crystal; space group; system; method; remark; surface energy per unit area [J/m2]
(010)-oriented orthorhombic Ru2WV3 surface; Cmmm; 19.1 Å thick film; DFT (LDA); doubtful: it includes the strain energy of another functional's geometry; 3.34
(110)-oriented tetragonal Zr4NO surface; I41md; 8.0 Å thick film; DFT (r2SCAN); doubtful: it includes the strain energy of another functional's geometry; 2.41
(100)-oriented orthorhombic CaNaClBr2 surface; Cmcm; 4.1 Å thick film; WC; doubtful: it includes the strain energy of another functional's geometry; 0.27
(001)-oriented tetragonal MnScGe surface; P4/nmm; 6.7 Å thick film; PET-OMat-S (machine-learned potential); -; 0.71
(010)-oriented monoclinic Ba2SbSnP surface; P21/m; 9.2 Å thick film; DFT-PBEsol; -; 0.43
(110)-oriented tetragonal RhFeTi4 surface; P4/mmm; 6.4 Å thick film; vdW-DF2; doubtful: it includes the strain energy of another functional's geometry; 1.78
(10-10)-oriented hexagonal InSc2N surface; P63/mmc; 14.0 Å thick film; PET-MAD-S 1.6 (machine-learned potential); -; 1.73
(010)-oriented orthorhombic InZr5 surface; Cmmm; 13.6 Å thick film; HISS; doubtful: it includes the strain energy of another functional's geometry; 1.90
(110)-oriented tetragonal Al4CuCo2 surface; I4/mmm; 9.8 Å thick film; DFT (r2SCAN); -; 1.48
LaYBiTe; R3m; (11-20) surface, 9.0 Å film; DFT-PBEsol; -; 0.90
(001)-oriented tetragonal AlNi8 surface; I4/mmm; 3.5 Å thick film; DFT-PBEsol; -; 2.57
(001)-oriented monoclinic InKGe2O6 surface; C2/c; 8.2 Å thick film; r2SCAN+D3(BJ)-ATM; -; 1.33
(010)-oriented monoclinic Nb2FeO6 surface; C2/m; 5.6 Å thick film; DFT (r2SCAN); -; 1.01
RhPt3Pd3; R-3; (10-11) surface, 11.4 Å film; SevenNet-0 (machine-learned potential); -; 1.75
Hf2Zn2Ga; Cmmm; (110) surface, 4.0 Å film; DFT (r2SCAN); -; 1.83
(110)-oriented orthorhombic NiPtCo4 surface; Pmm2; 4.1 Å thick film; DFT (r2SCAN); -; 2.00